With DFT-LDA, we obtain for Re incorporated on the Sn sublattice in Ca2SnO4 (#55) (1 out of 4) (remark: doubtful: the moment doesn't fit the electron count, so bands are partly filled on this k-mesh) a total magnetization of the cell of 2.603 Bohr magnetons and a maximum local spin moment of 1.869 Bohr magnetons. Calculations on Ge8Sn4SeSTe10 (#8) with DFT (PBEsol) (remark: doubtful: the cells may differ in a second way, such as a distortion that only some of them made, so their differences needn't come from the stated change) yield a m<sub>e</sub>* of 0.24 m₀. With r2SCAN+SOC, we obtain for Ba<sub>2</sub>As (Fm-3m, No. 225) a density of electronic states g(E) within roughly 0.4 eV on either side of the Fermi level of 0.654 states/eV per atom. With r2SCAN+D3(BJ), we obtain for Bi<sub>Pt</sub> in Zr<sub>2</sub>PtS<sub>6</sub> (P-3m1, No. 164) (site fraction 1/4) a substitution energy E<sub>sub</sub> of 1.3 eV. With DFT (r2SCAN), we obtain for Cu2SnTeS2 (Cc) a V/N of 23 Å³/atom. Calculations on ordered Si<sub>0.875</sub>Ge<sub>0.125</sub> (Cm, No. 8) with BLYP yield a V/N of 22 Å³/atom. With hybrid DFT (HSE06), we obtain for the (100) surface of TaRuCu<sub>2</sub> (I4/mmm, No. 139) (film 9.1 angstroms in thickness) a theoretical band-gap energy of 0.0 eV. With hybrid DFT (HSE06), we obtain for the (10-10) surface of Mn<sub>3</sub>Cu<sub>4</sub>Ge<sub>2</sub> (P-62m, No. 189) (film 12.0 angstroms in thickness) an electron work function of 4.2 eV. Calculations on Co8Fe4SiGe3 (Pm-3m) with MS-PBEl yield a density of electronic states g(E) within roughly 0.4 eV on either side of the Fermi level of 0.435 states/eV per atom and a maximum local spin moment of 3.106 Bohr magnetons. With mBEEF, we obtain for Pb<sub>Si</sub> (site 2 of 3) in La<sub>2</sub>Pt<sub>3</sub>SnSi<sub>4</sub> (C222, No. 21) (site fraction 1/12) a density of electronic states g(E) within roughly 0.4 eV on either side of the Fermi level of 0.326 states/eV per atom. Calculations on a (001) film of NiAu (about 14 Å thick, with Ag for the outermost Au) with MS0 yield a magnetization M of 0.4 μB per atom. With r2SCAN+SOC, we obtain for the (110) surface of NbW4Mo5 (P4/mmm) (8.9 Å film) a density of electronic states g(E) within roughly 0.2 eV on either side of the Fermi level of 0.695 states/eV per atom. With DFT (r2SCAN), we obtain for Sc3RuCo2Sn3 (P-62m) (remark: doubtful) a maximum local spin moment of 1.013 Bohr magnetons. With DFT (r2SCAN), we obtain for V<sub>O</sub><sup>0</sup> in A-site-ordered perovskite LaFe<sub>4</sub>Cu<sub>3</sub>O<sub>12</sub> (40 atoms per supercell) (remark: doubtful) an average outward relaxation of the first-neighbor shell around the defect of 0.106 angstrom and a maximum atomic displacement in the host lattice of 0.174 angstrom. Calculations on Nb2IrPd (P4/mmm) with DFT-LDA yield a theoretical band-gap energy of 0.0 eV. Calculations on N substituting for O (3-fold site) in LiH3O2 (C2/m) (1 in 16) with r2SCAN+D3(BJ) yield a theoretical largest energy gap near the Fermi level of 4.763 eV and a theoretical E<sub>LUMO</sub> − E<sub>HOMO</sub> of 0.140 eV. With hybrid DFT (HSE06), we obtain for Au<sub>4</sub>Ag<sub>2</sub>Li<sub>3</sub> (C2/m, No. 12) a formation enthalpy of -0.3 eV per atom. Calculations on the (11-20) surface of InAlAsSb (R3m, No. 160) (film 10.8 angstroms in thickness) with HISS yield a theoretical band-gap energy of 1.3 eV. Calculations on RbCl3 (P-1) with EV93 yield a mean electronic dielectric constant ε<sub>∞</sub> of 2.703 and a directionally averaged long-wavelength refractive index of 1.644. With r2SCAN+SOC, we obtain for Ti<sub>Nb</sub> in Nb<sub>2</sub>Ru<sub>6</sub>B (Fm-3m, No. 225) (site fraction 1/8) a substitution energy E<sub>sub</sub> of -0.1 eV. Calculations on the (110) surface of TiPd<sub>2</sub>In (Fm-3m, No. 225) (film 4.5 angstroms in thickness) with optB88-vdW (remark: doubtful: it includes the strain energy of another functional's geometry) yield a specific surface energy of 1.3 J m⁻². Calculations on Re<sub>Si</sub> (4-fold site) in Pt<sub>2</sub>Si<sub>3</sub> (P6<sub>3</sub>/mmc, No. 194) (site fraction 1/18) with r2SCAN+SOC yield a density of electronic states g(E) within roughly 0.4 eV on either side of the Fermi level of 0.320 states/eV per atom. With hybrid DFT (HSE06), we obtain for Si<sub>Ge</sub> in Sc<sub>4</sub>Ru<sub>7</sub>Ge<sub>6</sub> (Im-3m, No. 229) (site fraction 1/12) a density of electronic states g(E) within roughly 0.4 eV on either side of the Fermi level of 0.540 states/eV per atom. Calculations on a (110) film of RaTe (about 13 Å thick, with Sr for the outermost Ra) with HSE03 yield a theoretical min. direct gap of 1.813 eV.